Relaxed structures from a DFT study of interstitial Cu at the Ga core of the perfect 60° dislocation in GaAs (F-43m)

They can include metastable forms and reference structures, such as a clean host or a free molecule. Learned potentials proposed many of the starting structures, and made any amorphous part.

The defect in the dipole's cell (As288CuGa288, charge -1), relaxed in r2SCAN:
577
Lattice="18.9511 -19.7375 -0.8986 22.6495 19.7375 0.508 0 0 16.0337" pbc="T T T"
As 24.767 -0.423 -0.188
Ga 26.976 0.523 -0.223
As 22.993 -3.706 0.018
Ga 18.325 -2.879 0.002
Ga 25.292 -2.854 0.021
Ga 23.171 -6.167 0.141
As 16.091 -3.756 0.087
As 20.655 -16.856 0.206
Ga 23.033 -16.02 0.204
As 23.193 -13.553 0.234
As 25.607 -10.264 0.23
Ga 20.922 -9.452 0.221
As 20.865 -6.992 0.163
As 27.955 -6.901 0.202
Ga 16.261 -6.196 0.223
As 30.319 -3.398 0.159
Ga 16.118 -16.039 0.258
As 16.272 -13.585 0.322
Ga 25.556 -12.755 0.251
Ga 18.575 -12.743 0.262
As 18.618 -10.287 0.265
Ga 27.952 -9.418 0.269
Ga 30.294 -5.948 0.266
Ga 14.063 -9.486 0.384
As 14.007 -7.063 0.389
Ga 11.644 -3.023 0.413
As 11.14 -0.647 0.385
As 11.781 -10.296 0.51
Ga 32.867 -2.7 0.481
Ga 9.473 -6.375 0.619
Ga 35.907 0.442 0.649
As 7.162 -7.058 0.725
As 9.471 -3.991 0.741
As 40.454 -0.436 0.655
As 33.497 -0.29 0.653
As 36.458 2.864 0.826
Ga 5.178 -2.858 0.874
Ga 1.219 0.444 1.043
Ga 32.133 3.964 1.002
Ga 34.437 7.034 0.956
As 5.724 -0.441 1.069
Ga 8.145 0.333 1.065
As 8.827 2.749 1.137
As 32.125 6.354 1.063
As 29.888 3.137 1.193
Ga 29.814 10.27 1.166
Ga 11.357 3.46 1.267
As 11.314 6.015 1.25
Ga 13.649 6.939 1.328
Ga 27.562 7.066 1.258
As 13.654 9.463 1.272
As 27.522 9.488 1.27
Ga 16.002 10.281 1.348
As 16.067 12.768 1.347
Ga 25.337 13.584 1.345
Ga 25.434 3.754 1.446
As 18.402 6.155 1.416
As 25.305 6.197 1.376
Ga 20.71 6.982 1.416
As 20.67 9.444 1.381
Ga 22.976 10.279 1.358
As 23.032 12.736 1.38
Ga 18.43 13.561 1.391
As 25.513 16.037 1.418
As 14.438 -0.542 1.548
As 16.246 2.84 1.471
As 23.198 2.866 1.532
Ga 18.55 3.689 1.505
As 18.639 16.023 1.451
Ga 21.012 16.866 1.46
Ga 16.664 0.39 1.677
As 21.334 -0.438 1.773
As 28.252 -0.341 1.797
Ga 23.586 0.425 1.768
As 19.506 -3.716 2.029
Ga 21.779 -2.878 1.993
Ga 30.269 0.898 1.987
As 26.594 -3.643 2.061
Ga 14.926 -2.929 2.073
Ga 28.942 -2.746 2.108
As 17.203 -16.881 2.249
Ga 19.539 -16.022 2.216
Ga 22.039 -12.73 2.239
As 22.091 -10.265 2.227
Ga 24.421 -9.444 2.224
As 17.414 -7.016 2.227
As 24.384 -6.969 2.16
Ga 19.69 -6.17 2.16
Ga 26.71 -6.119 2.183
As 19.709 -13.563 2.259
Ga 15.174 -12.736 2.342
As 29.117 -10.303 2.292
Ga 17.477 -9.463 2.275
As 31.472 -6.867 2.298
As 15.194 -10.301 2.373
Ga 12.866 -6.27 2.411
Ga 33.853 -6.109 2.442
As 12.746 -3.857 2.397
Ga 10.635 -9.529 2.538
As 34.016 -3.627 2.481
As 10.611 -7.129 2.597
Ga 36.456 -2.855 2.552
As 36.981 -0.426 2.646
Ga 39.364 0.421 2.659
Ga 32.567 0.708 2.718
Ga 6.077 -6.215 2.755
Ga 8.464 -3.097 2.788
As 6.164 -3.782 2.852
Ga 35.449 3.777 2.853
As 35.534 6.202 2.939
As 2.298 -0.416 3.034
As 33.161 3.07 2.976
As 9.052 -0.729 3.092
Ga 4.669 0.438 3.07
As 5.215 2.868 3.103
Ga 7.659 3.627 3.136
Ga 30.993 7.105 3.097
Ga 28.763 3.903 3.223
As 7.762 6.12 3.161
Ga 10.139 6.904 3.234
As 30.962 9.508 3.151
As 12.664 2.711 3.311
As 28.712 6.311 3.255
Ga 12.485 10.34 3.256
Ga 26.399 10.292 3.295
As 26.43 12.731 3.333
Ga 13.141 0.238 3.429
Ga 14.982 3.644 3.43
As 14.873 6.132 3.358
As 21.879 6.162 3.428
Ga 17.203 6.97 3.403
Ga 24.16 7.009 3.383
As 17.179 9.447 3.361
As 24.112 9.457 3.359
Ga 19.51 10.264 3.382
As 19.577 12.728 3.392
Ga 21.906 13.563 3.392
Ga 24.446 16.89 3.435
As 19.758 2.863 3.538
As 26.593 2.921 3.454
Ga 22.035 3.705 3.519
As 22.112 16.02 3.451
As 17.881 -0.443 3.731
Ga 20.139 0.414 3.733
As 24.819 -0.422 3.803
Ga 27.048 0.506 3.76
As 23.008 -3.701 4.023
Ga 18.323 -2.878 4.009
Ga 25.316 -2.858 4.027
Ga 23.175 -6.163 4.149
As 16.09 -3.756 4.095
As 20.657 -16.856 4.209
Ga 23.033 -16.02 4.21
As 23.193 -13.553 4.242
As 25.607 -10.265 4.238
Ga 20.924 -9.449 4.23
As 20.869 -6.988 4.171
As 27.955 -6.905 4.212
Ga 16.26 -6.197 4.231
As 30.333 -3.417 4.189
Ga 16.121 -16.038 4.268
As 16.273 -13.583 4.331
Ga 25.556 -12.756 4.259
Ga 18.577 -12.741 4.271
As 18.62 -10.285 4.274
Ga 27.952 -9.423 4.277
Ga 30.299 -5.969 4.274
Ga 14.062 -9.488 4.393
As 14.006 -7.065 4.397
Ga 11.643 -3.023 4.423
As 11.138 -0.648 4.394
As 11.78 -10.298 4.52
Ga 32.885 -2.728 4.483
Ga 9.472 -6.376 4.629
As 40.468 -0.439 4.638
As 7.161 -7.059 4.736
As 33.517 -0.311 4.692
Ga 35.93 0.442 4.666
As 9.47 -3.991 4.752
As 36.46 2.867 4.838
Ga 5.179 -2.858 4.881
Ga 1.228 0.444 5.039
Ga 32.133 3.948 5.022
Ga 34.437 7.031 4.968
As 5.723 -0.44 5.077
Ga 8.144 0.332 5.074
As 8.826 2.748 5.146
As 32.126 6.342 5.076
As 29.898 3.099 5.214
Ga 29.813 10.269 5.18
Ga 11.356 3.459 5.276
As 11.314 6.013 5.26
Ga 13.648 6.936 5.338
Ga 27.57 7.049 5.29
As 13.654 9.459 5.282
As 27.524 9.476 5.287
As 16.067 12.762 5.348
Ga 25.336 13.586 5.349
As 18.4 6.156 5.423
As 25.311 6.186 5.383
Ga 20.708 6.983 5.424
As 20.668 9.444 5.388
Ga 16.002 10.276 5.354
Ga 22.974 10.28 5.368
As 23.032 12.737 5.388
Ga 18.428 13.557 5.395
As 18.635 16.019 5.443
As 25.514 16.039 5.423
As 16.243 2.841 5.479
As 23.211 2.864 5.537
Ga 18.547 3.69 5.513
Ga 25.453 3.741 5.459
Ga 21.011 16.864 5.461
As 14.435 -0.543 5.556
Ga 16.66 0.39 5.685
As 21.354 -0.434 5.77
As 28.271 -0.345 5.823
Ga 23.615 0.423 5.765
As 19.507 -3.715 6.033
Ga 21.781 -2.876 5.995
As 26.599 -3.643 6.075
Ga 14.924 -2.93 6.081
Ga 28.951 -2.752 6.131
Ga 30.29 0.882 6.109
Ga 19.547 -16.019 6.222
Ga 22.042 -12.729 6.247
As 22.092 -10.263 6.236
Ga 24.422 -9.443 6.232
As 17.414 -7.015 6.235
As 24.385 -6.968 6.169
Ga 19.691 -6.169 6.167
Ga 26.712 -6.12 6.193
As 17.215 -16.879 6.254
As 19.713 -13.561 6.266
As 29.117 -10.304 6.302
Ga 17.478 -9.462 6.283
As 31.473 -6.87 6.311
Ga 15.176 -12.735 6.352
As 15.195 -10.3 6.382
Ga 12.865 -6.273 6.42
Ga 33.858 -6.122 6.446
As 12.745 -3.859 6.406
Ga 10.633 -9.534 6.548
As 34.032 -3.645 6.485
As 10.609 -7.133 6.606
Ga 36.474 -2.865 6.555
As 37.051 -0.444 6.624
Ga 39.41 0.421 6.647
Ga 6.075 -6.212 6.763
Ga 8.463 -3.096 6.798
Ga 32.613 0.717 6.758
As 6.162 -3.779 6.862
Ga 35.456 3.781 6.867
As 2.295 -0.414 7.04
As 33.168 3.079 7.001
As 35.535 6.204 6.952
As 9.051 -0.727 7.101
Ga 4.666 0.439 7.078
As 5.214 2.868 7.111
Ga 7.658 3.627 7.144
Ga 30.99 7.093 7.111
As 7.762 6.12 7.169
Ga 10.139 6.904 7.242
As 30.961 9.499 7.161
As 12.663 2.711 7.32
Ga 28.806 3.834 7.297
As 28.725 6.261 7.279
Ga 12.485 10.338 7.266
Ga 26.393 10.304 7.296
As 26.426 12.74 7.338
Ga 13.14 0.238 7.439
Ga 14.981 3.644 7.439
As 14.873 6.133 7.367
As 21.877 6.16 7.433
Ga 17.203 6.971 7.412
Ga 24.159 7.002 7.39
As 17.178 9.448 7.369
As 24.111 9.453 7.365
Ga 19.509 10.264 7.39
As 19.577 12.729 7.397
Ga 21.906 13.565 7.399
Ga 24.447 16.891 7.44
As 19.758 2.861 7.541
As 26.599 2.915 7.472
Ga 22.036 3.703 7.522
As 22.114 16.022 7.454
As 17.884 -0.444 7.732
Ga 20.143 0.413 7.729
As 24.815 -0.423 7.809
Ga 27.045 0.505 7.786
As 22.995 -3.704 8.026
Ga 18.324 -2.879 8.016
Ga 25.297 -2.861 8.028
As 16.091 -3.757 8.102
As 20.66 -16.855 8.218
Ga 23.035 -16.02 8.219
As 25.608 -10.264 8.247
Ga 20.924 -9.45 8.238
As 20.867 -6.99 8.179
As 27.957 -6.901 8.223
Ga 16.259 -6.199 8.239
Ga 23.173 -6.166 8.157
As 30.331 -3.403 8.213
Ga 16.135 -16.035 8.274
As 16.279 -13.582 8.339
As 23.194 -13.552 8.25
Ga 25.557 -12.755 8.267
Ga 18.581 -12.74 8.279
As 18.621 -10.285 8.282
Ga 27.953 -9.419 8.286
Ga 30.299 -5.954 8.281
Ga 14.058 -9.493 8.402
As 14.004 -7.068 8.406
Ga 11.643 -3.023 8.431
As 11.137 -0.648 8.404
As 11.775 -10.308 8.529
Ga 32.906 -2.739 8.481
Ga 9.472 -6.375 8.637
As 33.676 -0.361 8.629
Ga 36.038 0.434 8.637
As 7.16 -7.057 8.743
As 40.471 -0.435 8.652
As 9.47 -3.991 8.76
As 36.481 2.867 8.842
Ga 5.176 -2.856 8.89
Ga 32.093 3.923 9.045
Ga 34.426 7.019 8.98
As 5.719 -0.439 9.087
Ga 8.141 0.333 9.083
Ga 1.23 0.445 9.05
As 32.114 6.321 9.091
As 8.825 2.749 9.155
Ga 29.811 10.27 9.186
As 29.908 2.97 9.309
Ga 11.356 3.46 9.285
As 11.314 6.015 9.269
Ga 13.649 6.938 9.348
Ga 27.559 7.068 9.277
As 13.655 9.463 9.294
As 27.518 9.49 9.282
As 18.401 6.156 9.431
As 25.308 6.18 9.388
Ga 20.709 6.982 9.431
As 20.668 9.444 9.396
Ga 16.004 10.278 9.364
Ga 22.974 10.281 9.374
As 23.03 12.738 9.396
As 16.072 12.764 9.359
Ga 18.434 13.556 9.403
Ga 25.334 13.588 9.358
As 18.654 16.018 9.447
As 25.51 16.041 9.433
As 16.245 2.84 9.486
As 23.203 2.863 9.542
Ga 18.549 3.689 9.519
Ga 25.449 3.731 9.476
Ga 21.023 16.867 9.467
As 14.439 -0.543 9.563
Ga 16.666 0.389 9.691
As 21.34 -0.439 9.772
As 28.237 -0.33 9.842
Ga 23.595 0.421 9.764
As 19.505 -3.718 10.042
Ga 21.778 -2.879 10.003
As 26.553 -3.654 10.073
Ga 14.926 -2.93 10.089
Ga 28.87 -2.722 10.108
Ga 19.551 -16.019 10.233
As 22.09 -10.266 10.244
Ga 24.419 -9.447 10.241
As 17.412 -7.018 10.243
As 24.379 -6.975 10.178
Ga 19.689 -6.172 10.175
Ga 26.702 -6.122 10.201
As 17.219 -16.876 10.266
As 19.715 -13.561 10.276
Ga 22.042 -12.73 10.256
As 29.119 -10.296 10.312
Ga 17.476 -9.464 10.291
As 31.484 -6.849 10.316
Ga 30.347 0.692 10.305
Ga 15.174 -12.739 10.358
As 15.192 -10.304 10.39
Ga 12.866 -6.271 10.427
As 12.746 -3.858 10.414
Ga 33.871 -6.119 10.462
As 34.069 -3.639 10.483
Ga 10.633 -9.531 10.555
As 10.61 -7.131 10.613
Ga 36.503 -2.863 10.558
As 37.061 -0.44 10.648
Ga 32.772 0.661 10.634
Ga 39.417 0.424 10.67
Ga 6.074 -6.212 10.771
Ga 8.462 -3.096 10.806
As 6.161 -3.778 10.869
Ga 35.455 3.767 10.871
As 33.167 3.05 11
As 35.534 6.193 10.958
As 9.051 -0.727 11.109
As 2.29 -0.412 11.055
Ga 4.663 0.44 11.09
As 5.214 2.869 11.121
Ga 30.978 7.1 11.115
Ga 7.658 3.629 11.154
Ga 28.774 3.909 11.25
As 7.763 6.123 11.178
As 30.961 9.505 11.167
As 12.665 2.711 11.328
As 28.696 6.317 11.27
Ga 10.14 6.908 11.252
Ga 12.487 10.347 11.277
Ga 26.394 10.3 11.304
As 26.426 12.738 11.346
Ga 13.143 0.238 11.446
Ga 14.984 3.644 11.447
As 14.875 6.132 11.376
As 21.878 6.16 11.441
Ga 17.205 6.971 11.421
Ga 24.16 7.004 11.393
As 17.18 9.448 11.379
As 24.11 9.455 11.371
Ga 19.511 10.265 11.4
As 19.577 12.731 11.41
Ga 21.906 13.566 11.409
As 19.756 2.86 11.549
As 26.6 2.903 11.478
Ga 22.033 3.702 11.529
As 22.11 16.025 11.469
Ga 24.444 16.892 11.453
As 17.886 -0.444 11.742
Ga 20.145 0.412 11.74
As 24.764 -0.428 11.813
Ga 26.996 0.463 11.808
As 22.989 -3.71 12.039
Ga 18.325 -2.88 12.025
Ga 25.286 -2.858 12.043
Cu 31.238 -0.973 11.985
As 16.091 -3.757 12.111
As 20.658 -16.855 12.231
Ga 23.035 -16.019 12.23
Ga 20.922 -9.451 12.246
As 20.864 -6.993 12.188
As 27.966 -6.873 12.23
Ga 16.259 -6.199 12.248
Ga 23.169 -6.17 12.166
As 30.27 -3.254 12.177
Ga 16.14 -16.026 12.285
As 16.28 -13.576 12.348
As 23.195 -13.551 12.26
Ga 25.559 -12.751 12.277
Ga 18.582 -12.738 12.288
As 18.62 -10.285 12.29
As 25.611 -10.258 12.255
Ga 27.958 -9.403 12.295
Ga 30.323 -5.914 12.284
Ga 14.059 -9.491 12.409
As 14.005 -7.067 12.414
Ga 11.644 -3.022 12.439
As 11.139 -0.647 12.41
As 11.777 -10.305 12.535
Ga 33.105 -2.653 12.503
Ga 9.472 -6.374 12.645
As 40.461 -0.434 12.679
Ga 36.051 0.462 12.659
As 7.161 -7.055 12.751
As 9.471 -3.99 12.767
As 33.651 -0.244 12.757
Ga 5.176 -2.856 12.899
As 36.486 2.885 12.856
Ga 32.105 3.928 13.047
Ga 34.428 7.023 12.984
As 5.719 -0.439 13.096
Ga 8.142 0.333 13.091
Ga 1.224 0.444 13.068
As 32.118 6.326 13.086
As 8.826 2.749 13.163
As 29.874 3.075 13.215
Ga 29.811 10.273 13.193
Ga 11.357 3.46 13.293
As 11.315 6.015 13.277
Ga 27.555 7.076 13.293
As 13.656 9.463 13.301
As 27.517 9.496 13.297
As 18.402 6.155 13.44
As 25.304 6.187 13.396
Ga 13.65 6.938 13.355
Ga 20.71 6.982 13.439
As 20.669 9.445 13.405
Ga 16.005 10.278 13.374
Ga 22.975 10.281 13.383
As 23.03 12.738 13.405
As 16.072 12.765 13.375
Ga 18.434 13.56 13.417
Ga 25.335 13.587 13.367
As 25.51 16.04 13.442
Ga 30.29 0.681 13.454
As 16.246 2.839 13.495
Ga 18.549 3.689 13.528
Ga 25.44 3.738 13.459
As 18.641 16.023 13.473
Ga 21.015 16.868 13.484
As 14.44 -0.543 13.572
As 23.198 2.864 13.552
Ga 16.667 0.389 13.7
As 21.336 -0.439 13.79
Ga 23.589 0.421 13.785
As 28.158 -0.301 13.894
Ga 21.777 -2.879 14.015
As 19.504 -3.718 14.053
As 26.561 -3.648 14.092
Ga 14.927 -2.93 14.098
Ga 28.865 -2.675 14.133
Ga 19.545 -16.021 14.243
Ga 24.419 -9.446 14.249
As 24.38 -6.974 14.185
Ga 19.689 -6.172 14.185
Ga 26.702 -6.117 14.211
As 17.212 -16.879 14.277
As 19.712 -13.562 14.285
Ga 22.04 -12.731 14.264
As 22.09 -10.266 14.253
As 29.118 -10.296 14.317
Ga 17.475 -9.464 14.3
As 17.412 -7.017 14.253
As 31.476 -6.847 14.326
Ga 15.17 -12.739 14.367
As 15.193 -10.303 14.398
Ga 12.865 -6.272 14.435
As 12.746 -3.858 14.422
Ga 33.86 -6.111 14.47
As 34.043 -3.63 14.543
Ga 10.632 -9.533 14.562
As 10.61 -7.132 14.621
Ga 36.48 -2.854 14.586
As 37.016 -0.429 14.689
Ga 39.387 0.423 14.693
Ga 6.076 -6.212 14.78
Ga 8.463 -3.095 14.814
Ga 32.377 0.707 14.753
As 6.162 -3.779 14.877
Ga 35.431 3.767 14.881
As 33.148 3.041 15.009
As 35.531 6.195 14.963
As 9.053 -0.727 15.116
As 2.29 -0.415 15.067
Ga 4.664 0.439 15.099
As 5.213 2.868 15.13
Ga 30.981 7.095 15.114
Ga 7.658 3.628 15.162
Ga 28.762 3.87 15.223
As 7.763 6.123 15.187
As 30.96 9.502 15.172
As 12.665 2.711 15.336
As 28.705 6.289 15.272
Ga 10.14 6.908 15.259
Ga 12.485 10.349 15.279
Ga 26.393 10.305 15.317
As 14.875 6.132 15.384
Ga 17.205 6.971 15.43
Ga 24.158 7.006 15.402
As 17.18 9.449 15.389
As 24.111 9.456 15.381
Ga 19.511 10.265 15.409
As 19.577 12.731 15.42
As 26.427 12.741 15.357
Ga 21.907 13.565 15.419
Ga 13.144 0.238 15.454
As 26.572 2.934 15.488
Ga 14.984 3.644 15.455
Ga 22.033 3.705 15.539
As 21.877 6.161 15.451
As 22.11 16.023 15.479
Ga 24.444 16.889 15.463
As 19.757 2.861 15.561
As 17.884 -0.444 15.755
Ga 20.142 0.413 15.755
